Computed values

tetragonal Zr-Zn-Ga compound Zr4ZnGa (I422), Sn replacing Ga, 1-in-4 replacement by r²SCAN → lattice parameter along the a axis 6.790 Å, length of lattice vector c 5.353 Å, average distance from the dopant site to its 2 nearest neighbors 2.722 Å, relative change in volume per atom 2.163 %
trigonal ordered Cs0.5K0.5CdP (P-3m1), neutral Cs-site vacancy, 24 atoms per supercell, pure elements as reference by vdW-DF-cx (remark: doubtful: it includes the strain energy of another functional's geometry) → E_form 2.63 eV
orthorhombic SrCa2ZnN (strontium calcium zinc nitride) (Pmmm) by r2SCAN+D3(BJ) → near-Fermi-level density of states (DOS, window half-width ≈ 0.4 eV) 0.648 states/eV per atom
cubic V-Cr-Ru-Ga compound VCrRuGa(110) slab (F-43m), slab thickness = 4.2 Å by PET-OMat-S (machine-learned potential) → surface energy γ 1.97 J m⁻²
tetragonal Ru-Ni-Cu-Al compound RuNi2Cu2Al5(110) slab (P4/mmm), slab thickness = 8.4 Å by MS-PBEl → work function φ 4.70 eV
tetragonal ScRu2P2 (scandium ruthenium phosphide) (I4/mmm), (100)-oriented surface, slab thickness = 7.9 Å by GGA-PBEsol → near-Fermi-level density of states (DOS, window half-width ≈ 0.2 eV) 0.520 states/eV per atom
tetragonal Ba3IrO7 (barium iridium oxide) (P4/mbm) by r²SCAN → enthalpy of formation -1.96 eV per atom
orthorhombic ScHfGe4 (scandium hafnium germanide) (Amm2) by r²SCAN → lattice parameter along the a axis 3.755 Å, length of lattice vector b 3.811 Å, length of lattice vector c 15.15 Å, crystallographic density Dx 7.875 g/cm³, mean nearest-neighbour (NN) spacing 2.664 Å, shortest interatomic distance 2.541 Å
trigonal Nb-Fe-Sn compound Nb6FeSn2 (P31m), neutral Sn-on-Nb antisite defect (14-fold site), 27 atoms per supercell, pure elements as reference by SOGGA (remark: doubtful: it includes the strain energy of another functional's geometry) → E_form 0.11 eV
monoclinic MnPdO4 (manganese palladium oxide) (C2/m) by r2SCAN+rVV10 (remark: not the ground state; doubtful) → orientationally averaged effective hole mass (harmonic average) 2.676 m0
trigonal ordered TiPtSe2.5Te1.5 (P3m1), Sb replacing Te (site 2 of 3), 1-in-9 replacement by MACE-MPA-0 (machine-learned potential) (remark: doubtful: it includes the strain energy of another functional's geometry) → ΔE_sub 0.15 eV
hexagonal Mg-Ga compound Mg2Ga(10-10) slab (P-62m), slab thickness = 9.4 Å by PBEsol+D3(BJ) → work function φ 3.41 eV
monoclinic ordered In0.6Al0.3Ga0.1P0.4As0.6 (Pm) by LDA → computed electronic band gap 0.24 eV
half-Heusler MgPdSb (F-43m), (110) surface, 19.9 Å film by HISS → work function φ 4.57 eV
triclinic ordered In0.5Ga0.5AlBSb3 (P1) by SevenNet-0 (machine-learned potential) → G_VRH 14.58 GPa, Young's modulus (Voigt–Reuss–Hill average) 40.08 GPa, highest Γ-point phonon frequency of the simulation cell 481.3 cm^-1, enthalpy of mixing ΔH_mix from the Cm end members GaAlBSb3 and InAlBSb3 0.914 meV/atom, VRH Poisson's ratio 0.374, Vickers hardness HV from an empirical formula 2.202 GPa
rhombohedral Sc-Pd-In compound Sc4Pd3In (R-3m), neutral Pd-site vacancy (14-fold site), 32-atom supercell by r²SCAN → near-Fermi-level density of states (DOS, window half-width ≈ 0.4 eV) 0.655 states/eV per atom
Rb2KCu3P2 (R-3m) by HSE → bulk modulus B 26 GPa
tetragonal Mg-W-Rh compound MgWRh6 (P4/mmm), neutral Rh-site vacancy (site 1 of 2), 32 atoms per supercell, pure elements as reference by r²SCAN → E_form 2.42 eV
tetragonal Zr-Bi compound ZrBi (P4/nmm) by GGA-PBEsol → softest optical mode frequency at q = 0 (negative if unstable) 65.21 cm^-1
monoclinic BaPbHgO2Br2 (Cm) by MS-PBEl → average electron effective mass 0.81 m0
monoclinic Nb-W-Mo compound Nb3WMo2(010) slab (Cm), slab thickness = 4.8 Å by BEEF-vdW → work function φ 3.95 eV
monoclinic Ca3MgTi4O12 (calcium magnesium titanium oxide) (Pm) by r²SCAN (remark: doubtful) → average electron effective mass 0.97 m0
monoclinic Hf2ZrW3C6 (hafnium zirconium tungsten carbide) (C2/m), neutral Zr-on-Hf antisite defect, 24 atoms per supercell, pure elements as reference by r2SCAN-L (remark: doubtful: it includes the strain energy of another functional's geometry) → E_form 0.18 eV
trigonal Zr2C (zirconium carbide) (P-3m1) by LDA → near-Fermi-level density of states (DOS, window half-width ≈ 0.4 eV) 0.857 states/eV per atom
orthorhombic ordered Hf0.25Zr1.75N2O (Imm2) by GGA-PBEsol (remark: doubtful: it relaxed to a cell whose proportions differ from the given one's by over 8%) → bulk modulus B 158 GPa
rhombohedral ordered Mg0.2Cd0.4Zn0.4Se (R3m) by GGA-PBEsol → bulk modulus B 55 GPa
cubic Ti-Ir-Bi compound Ti6IrBi (Pm-3), Co replacing Ir, 1-in-4 replacement by HSE → ΔE_sub 3.09 eV
monoclinic ordered In0.375Ga0.625N (Cm), Zn replacing In (site 2 of 3), 1-in-6 replacement by MS-PBEl → computed largest energy gap near the Fermi level 0.907 eV, computed occupied-unoccupied gap 0.000 eV
Al6C3N2 (R-3m), P substituting for C (4-fold site), 1 in 12 by r²SCAN → ΔE_sub 1.59 eV
hexagonal CaCuAs (calcium copper arsenide) (P-62m) by MS1 (remark: doubtful: it includes the strain energy of another functional's geometry) → enthalpy of formation -0.72 eV per atom
orthorhombic Ag-Cu compound AgCu5 (Cmmm), Pd replacing Cu (site 2 of 3), 1-in-30 replacement by r2SCAN+rVV10 → near-Fermi-level density of states (DOS, window half-width ≈ 0.4 eV) 0.282 states/eV per atom
beta-NbPt3, Sn replacing Pt (site 3 of 4), 1-in-24 replacement by SOGGA → near-Fermi-level density of states (DOS, window half-width ≈ 0.4 eV) 0.531 states/eV per atom